Simulation summary

BCaNPd(100) (#129), d_slab = 9.3 Å
functional: r2SCAN+SOC
electron affinity: 2.98 eV

HfIn2O7Si(010) (#8), d_slab = 8.8 Å
functional: DFT (r2SCAN)
electron affinity: 3.96 eV

magnesium iodide (MgI2) (#166), isolated sheet, N = 3 layers
functional: optB86b-vdW
electron affinity: 2.94 eV

Pb4Se3Te(110) (#123), d_slab = 12.4 Å
functional: hybrid DFT (HSE06)
electron affinity: 3.33 eV

orange mercuric iodide (#141), isolated sheet, N = 2 layers
functional: TASK
electron affinity: 4.24 eV

silicon diarsenide (SiAs2), neutral missing As atom (site 3 of 4) in a sheet, 48 atoms per supercell
functional: r2SCAN+rVV10
electron affinity: 5.18 eV

BeZnS2 (Pna21), (100) surface, 15.5 Å film
functional: HISS
electron affinity: 2.41 eV

2H-copper aluminum oxide(10-10), d_slab = 4.9 Å
functional: hybrid DFT (HSE06)
electron affinity: 2.65 eV

BrCl2RbSr(101) (#127), d_slab = 4.7 Å
functional: DFT (LDA)
electron affinity: 3.12 eV

AlGaP2(100) (#12), d_slab = 19.3 Å
functional: DFT (PBEsol)
electron affinity: 4.13 eV

GeHgSe(100) (#11), d_slab = 3.9 Å
functional: HISS+SOC
electron affinity: 3.67 eV

InN3ScY(010) (#59), d_slab = 11.8 Å
functional: LAK
electron affinity: 2.29 eV

cesium hydrosulfide (CsHS) (#87), (101) facet, d_slab = 6.0 Å
functional: AM05
electron affinity: 0.38 eV

BaSe2O5 (C2/c), sheet, 1 layer
functional: rVV10
electron affinity: 3.39 eV

BiO3Sc(100) (#62), d_slab = 8.8 Å
functional: DFT (PBEsol)
electron affinity: 3.40 eV

Mn2Ag2AsS6 (C2/m), (110) surface, 5.1 Å film
functional: hybrid DFT (HSE06)
remark: not the ground state; doubtful
electron affinity: 5.60 eV

platinum disulfide (PtS2) (#186), isolated sheet, 1 ML
functional: rev-vdW-DF2
electron affinity: 4.79 eV

AsCa2GaGe(010) (#11), d_slab = 8.3 Å
functional: DFT (PBEsol)
electron affinity: 3.70 eV

ClF2GeK(010) (#11), d_slab = 11.7 Å
functional: DFT (PBEsol)
electron affinity: 2.70 eV

SrZrO3 (C2/c), (010) surface, 10.0 Å film
functional: r2SCAN+D3(BJ)
electron affinity: 1.32 eV

K2NaNbSe4, slab cut parallel to the (100) plane, thickness t ≈ 12 Å (ordered-cell indices)
functional: hybrid DFT (HSE06)
electron affinity: 3.69 eV

Mn2NiO8, isolated sheet
functional: DFT (r2SCAN)
electron affinity: 7.00 eV

MgO3Zn2, slab cut parallel to the (10-10) plane, roughly 10 Å in thickness, a {211} face of the cubic parent, outermost zinc substituted with tin
functional: DFT (LDA)
electron affinity: 4.41 eV

MgS4SeZn4(100) (#44), d_slab = 5.8 Å
functional: HSEsol
electron affinity: 3.22 eV

K5AuCl4 (C2/m), (010) surface, 4.4 Å film
functional: hybrid DFT (HSE06)
electron affinity: 1.25 eV

AgGaP2S6 (#5), isolated sheet, N = 2 layers
functional: TASK
electron affinity: 3.89 eV

Ba2Se3(010) (#2), d_slab = 9.8 Å
functional: TASK
electron affinity: 0.99 eV

Br2Cl4Rb2Zr(010) (#12), d_slab = 3.6 Å
functional: DFT (PBEsol)
electron affinity: 3.47 eV

Cs2Se4TlV(100) (#121), d_slab = 8.4 Å
functional: DFT (PBEsol)
electron affinity: 3.76 eV

Mo2STe3 (C2/m), sheet, 1 layer
functional: DFT (LDA)
remark: doubtful
electron affinity: 4.41 eV

Al2AsB2N3(010) (#8), d_slab = 6.6 Å
functional: BLYP
electron affinity: 3.34 eV

BeS3Zn2(010) (#44), d_slab = 16.5 Å
functional: MGGAC
electron affinity: 2.89 eV